{"formula": "Tl3ReClF6", "sg": "P4/mbm", "xc": "r2SCAN", "energy above hull [meV/atom]": 17, "cohesive energy [eV/atom]": 3.88, "density [g/cm³]": 7.17, "formation energy with spin-orbit coupling [eV/atom]": -1.974}
{"formula": "Li2LaAtO6", "sg": "R-3, #148", "xc": "r2SCAN", "nearest neighbours (Li–O) [Å]": 1.97, "nearest neighbours (At–O) [Å]": 1.99, "nearest neighbours (La–O) [Å]": 2.43}
{"formula": "Ba2RhPaO6", "sg": "Fm-3m, #225", "xc": "r²SCAN shifted to the HSE06 gap", "refractive index at long wavelengths": 2.22, "electronic permittivity": 4.91, "refractive index at 589 nm": 2.28, "Abbe number": 25, "onset of direct absorption at 1 per μm [eV]": 3.92, "calculated onset above band gap [eV]": 0.12}
{"formula": "C8H8N4O2S", "sg": "Cc", "xc": "r²SCAN+rVV10", "formation energy [eV per atom]": -0.1}
{"formula": "BaHgNpBr6", "sg": "P312, #149", "xc": "HSE06", "calculated least direct gap [eV]": 1.29}
{"formula": "NiAsP", "sg": "Pmn21, #31", "xc": "r2SCAN", "electrons per atom (filled shells, P 3p)": 3.5, "band centre from the Fermi level (filled shells, P 3p) [eV]": -4.13}
{"formula": "Pd2Au3Zn4", "sg": "C2/m, #12", "xc": "r2SCAN", "mean Bader basin volume (Pd) [Å³]": 16.6, "mean Bader basin volume (Au) [Å³]": 19.1, "mean Bader basin volume (Zn) [Å³]": 11.4}
{"formula": "Li2CuW2O8", "sg": "P-1", "xc": "r²SCAN+U", "energy above hull [meV/atom]": 0.0, "density [g/cm³]": 6.85}
{"formula": "Y6InP2S3", "sg": "C2/m, #12", "xc": "r2SCAN", "band centre from the Fermi level (filled shells, P 3p) [eV]": -3.22, "electrons per atom (filled shells, S 3p)": 4.7, "band centre from the Fermi level (filled shells, S 3p) [eV]": -5.00}
{"formula": "Y4Pt3", "sg": "R-3", "xc": "r2SCAN", "mean Bader basin volume (Y) [Å³]": 15.9, "mean Bader basin volume (Pt) [Å³]": 33.4}
{"formula": "HfCoIrIn", "sg": "F-43m", "xc": "r2SCAN", "remark": "metallic, and in good metals electrons carry most of the heat", "bulk over shear modulus": 2.29, "longitudinal sound speed [km/s]": 4.56, "transverse sound speed [km/s]": 2.40, "mean sound speed [km/s]": 2.68, "Debye temperature [K]": 315, "minimum lattice thermal conductivity [W/(m K)]": 0.81}
{"formula": "BaSn2Te3", "sg": "C2/c", "xc": "r²SCAN+rVV10", "energy above hull [meV/atom]": 62, "cohesive energy [eV/atom]": 3.61, "density [g/cm³]": 5.75, "formation energy with spin-orbit coupling [eV/atom]": -0.820}
{"formula": "CsTl2NpBr6", "sg": "P21/c", "xc": "r²SCAN+U", "sizes of spin moments (with spin-orbit coupling, Np) [μB]": 3.65, "net spin moment (with spin-orbit coupling) [μB per formula unit]": 3.88}
{"formula": "WCoP8", "sg": "P-31c, #163", "xc": "r2SCAN", "calculated band gap [eV]": 0.0}
{"formula": "Mg4Au2Zn", "sg": "R-3m, #166", "xc": "r2SCAN", "volume [Å³ per atom]": 19}
{"formula": "Sc4Rh3Pt", "sg": "R-3m, #166", "xc": "r2SCAN", "wavelength (dip in reflectance) [nm]": 420, "reflectance (dip in reflectance) [%]": 27}